Formula	Symmetry	System	Theory	Result
Sn3GeSe8	P2/m	-	PBE+D3(BJ)	cell length a 6.556 Å; cell length b 3.790 Å; c-axis lattice parameter 11.94 Å; density ρ 5.933 g/cm³; mean distance to the closest neighbouring atom 2.672 Å; β angle of the conventional unit cell 90.25 degrees
cubic perovskite lead hafnate	-	initialized in Pm-3m symmetry	DFT-PBE	cell length a 4.169 Å; density ρ 9.941 g/cm³; mean distance to the closest neighbouring atom 2.257 Å; minimum distance from Pb to any other atom 2.948 Å
Zn2MgO3	P3m1	+2.25% isotropic strain within the (0001) plane	DFT-PBE	cell length a 3.368 Å; c-axis lattice parameter 15.37 Å; density ρ 4.467 g/cm³; mean distance to the closest neighbouring atom 2.015 Å; shortest Zn–neighbor distance in the first coordination shell 2.020 Å; longest Zn bond length in the first coordination shell 2.035 Å
NiFeSi2	Pmn2_1	-1.5% isotropic strain within the (001) plane	DFT-PBEsol	cell length a 2.885 Å; cell length b 5.218 Å; c-axis lattice parameter 6.048 Å; density ρ 6.226 g/cm³; mean distance to the closest neighbouring atom 2.257 Å; shortest Si–neighbor distance in the first coordination shell 2.245 Å